DFT results

Formula; Space group; System; Functional; Remark; E_surf [J/m2]
FeSi-type OsSi; P213; (001) surface, 4.7 Å film; revPBE; doubtful: it includes the strain energy of another functional's geometry; 2.44
Ta4HfC5; C2/m; (100) surface, 4.6 Å thick; PET-OMAD-S (machine-learned potential); -; 4.07